Simulation summary

According to r²SCAN+rVV10, the Sn(100)–1L WSe2 interface has an unrelaxed W_sep of 0.388 J/m², an equilibrium interlayer distance deq of 3.41 angstrom, a WF of the contact of 4.24 eV and a shift of the vacuum level caused by the 2D overlayer of 0.124 eV.

According to HSE06 + SOC, the Ge/Si0.03125Ge0.84375Sn0.125 heterojunction, strained to Si0.03Ge0.97 (001) has a conduction band lineup (second layer measured from the first layer) of -0.0524 eV, a valence band lineup (first layer measured from the second layer) of -0.230 eV, a calculated band gap Eg of the first layer of 0.715 eV and a calculated band gap Eg of the second layer of 0.432 eV.

According to r²SCAN+rVV10, R-3m PtCoO2(0001) on Pnma BeAl2O4(010) (remark: this method failed a lab check: work of separation) has a work of separation (WoS) of 1.96 J/m².

According to r²SCAN+rVV10 with HSE06 band edges, a Mo2N(101) [I41/amd]/CuAlO2(11-20) [P63/mmc] stack (remark: this method failed a lab check: a barrier's change between two metals on one substrate) has an Ec − EF at the interface of 1.59 eV and an EF − Ev at the interface of 1.91 eV.

According to r²SCAN+rVV10, the Zr5Al3C(10-10) [P63/mcm]/GaAs(110) [F-43m] interface (remark: this method failed a lab check: work of separation) has a work of separation (WoS) of 2.05 J/m².

According to r²SCAN+rVV10, monolayer GeSe on TiSe2 has an unrelaxed W_sep of 0.334 J/m², an equilibrium interlayer distance deq of 3.28 angstrom, a WF of the contact of 5.51 eV and a shift of the vacuum level caused by the 2D overlayer of -0.431 eV.

According to r²SCAN+rVV10 with HSE06 band edges, the PtGeSe(010) [Pca21]/ZnGa2Te4(100) [I-4] heterointerface has a valence band lineup (film measured from the substrate) of 0.414 eV and a conduction band lineup (film measured from the substrate) of -0.227 eV.

At the r²SCAN+rVV10 with HSE06 band edges level, a Zr2Se(110) [Pnnm]/AlAs(110) [F-43m] stack (remark: this method failed a lab check: a barrier's change between two metals on one substrate) shows an Ec − EF at the interface of 0.852 eV and an EF − Ev at the interface of 1.13 eV.